First-principles data

cubic diamond (carbon), beryllium–nitrogen defect pair (BeC–NC), charge +1, spin 1, about C3v symmetry, nucleus: N with 3 C at 1.51 Å and 1 Be at 1.59 Å, part of the defect, 2.75 Å from the atom with the most spin by r²SCAN on HSE06 geometries → quadrupole coupling eQVzz/h of ¹⁴N -5.10 MHz, net spin on the atom (in its Voronoi cell) 0.008 electrons
wurtzite gallium mononitride (P6_3mc, No. 186), arsenic–iron defect pair (AsN–FeGa), charge +1, spin 2, about C3v symmetry, nucleus: N with 4 Ga at 1.97 to 2.00 Å, 2.66 Å from the atom with the most spin by r²SCAN on HSE06 geometries (remark: may be spin-contaminated) → quadrupole coupling eQVzz/h of ¹⁴N 0.29 MHz, net spin on the atom (in its Voronoi cell) 0.018 electrons
w-aluminium nitride, beryllium incorporated on the aluminum sublattice (BeAl), charge 0, spin 1/2, about C3v symmetry, nucleus: N with 4 Al at 1.89 to 1.90 Å, 2.88 Å from the atom with the most spin, mean of 3 alike by r²SCAN on HSE06 geometries → quadrupole coupling eQVzz/h of ¹⁴N 0.21 MHz, net spin on the atom (in its Voronoi cell) 0.047 electrons
beta-trisilicon tetranitride (P6_3/m, No. 176), hafnium–oxygen defect pair (Hf_Si–O_i), charge -1, spin 1/2, about C1 symmetry, nucleus: N with 3 Si at 1.71 to 1.72 Å, 4.31 Å from the atom with the most spin by r²SCAN on HSE06 geometries (remark: this charge is never the stable one) → quadrupole coupling eQVzz/h of ¹⁴N -2.28 MHz, net spin on the atom (in its Voronoi cell) 0.018 electrons
ordered Hf0.5Zr0.5O2 (Pc, No. 7), nitrogen–yttrium defect pair (NO–YZr), polar orthorhombic phase, Hf and Zr in alternate (001) planes, charge +1, spin 1/2, on the O site with 2 Hf and 1 Zr at a mean 2.11 Å, about C1 symmetry, nucleus: N with 1 O at 1.36 Å, 2 Hf at 2.16 to 2.23 Å and 1 Y at 2.62 Å, part of the defect and with the most spin by r²SCAN on HSE06 geometries → quadrupole coupling eQVzz/h of ¹⁴N -6.87 MHz, net spin on the atom (in its Voronoi cell) 0.658 electrons
α-quartz germanium(IV) oxide (P3_121, No. 152), nitrogen–nitrogen defect pair (NO–NO), charge +1, spin 1/2, about C1 symmetry, nucleus: N with 1 N at 1.35 Å and 2 Ge at 1.92 to 1.96 Å, part of the defect, 1.35 Å from the atom with the most spin by r²SCAN on HSE06 geometries → quadrupole coupling eQVzz/h of ¹⁴N 3.43 MHz, net spin on the atom (in its Voronoi cell) 0.445 electrons
h-boron nitride (P6_3/mmc, No. 194), silicon–vacancy defect pair (SiB–VB), at the measured lattice, charge -1, spin 1/2, about C1 symmetry, nucleus: N with 3 B at 1.43 to 1.47 Å, 2.43 Å from the atom with the most spin by r²SCAN on HSE06 geometries → quadrupole coupling eQVzz/h of ¹⁴N 0.09 MHz, net spin on the atom (in its Voronoi cell) 0.029 electrons
cubic yttrium sesquioxide (Ia-3, No. 206), nitrogen–silicon defect pair (NO–SiY), charge -1, spin 1/2, on the Y site with 6 O at a mean 2.28 Å, about C1 symmetry, nucleus: N with 1 Si at 1.74 Å and 3 Y at 2.41 to 2.47 Å, part of the defect, 4.38 Å from the atom with the most spin by r²SCAN on HSE06 geometries (remark: this charge is never the stable one) → quadrupole coupling eQVzz/h of ¹⁴N 1.29 MHz, net spin on the atom (in its Voronoi cell) 0.002 electrons